Calculated properties

crystal, symmetry, case, method, remark, result
Co, Fm-3m, Ge on Co's site, PBEsol, the same calculation in RPBE missed its lab check, isotropic elastic dipole (positive for lattice expansion) 2.7 eV
"aqueous conversion of [Sc(C6H5O2)(H2O)6]²⁺ (pentagonal bipyramidal, singlet, ligand bound by 1 phenolic O, protonated at phenolic O) to [Sc(C6H5O2)(H2O)5]²⁺ (octahedral, singlet, ligand bound by 1 phenolic O, protonated at phenolic O)", -, "balanced by liquid water; ligand, in any protonation state: catecholate", ωB97M-V/SMD//B3LYP-D4 with 12 explicit outer waters and a learned potential's vibrations, not checked against measurements; unsure by about 10 kJ/mol, standard ΔG at 25 °C 4.0 kJ/mol
amorphous Ga-Zn oxide (Ga:Zn = 5:1), -, "O atom (bonded to 3 Ga; 3.04 Å from the defect) at an O vacancy (charge 0; the missing O was bonded to 3 Ga; nearest metals Ga at 1.5 Å, Ga at 1.8 Å, Ga at 2.4 Å, Zn at 3.2 Å and Ga at 3.5 Å)", LAK on r2SCAN geometries, such values missed their lab check; a learned potential made the glass, ¹⁷O QCC (C_Q) 5.17 MHz
bare (0001)-oriented slab of hexagonal La2O3, -, "C atom (bonded to H, N and C; one of 2 alike) of intact adsorbed pyridine, adsorbate coverage of 0.83 per nm²", r2SCAN on r2SCAN+rVV10 geometries, -, net Bader charge of the carbon atom in the ground state 0.54 e